Simulation summary

rev-vdW-DF2 gives TaNF4 adsorbed on N-terminated ε-TaN(10-11) a shortest bond from adsorbate Ta to surface N of 2.15 Å, a shortest bond from adsorbate Ta to surface Ta of 2.99 Å, a shortest bond from adsorbate F to surface Ta of 2.06 Å, a shortest bond from adsorbate N to surface Ta of 2.01 Å, a longest Ta-F bond length within the adsorbate of 2.28 Å and a Ta-N bond length within the adsorbate of 1.89 Å.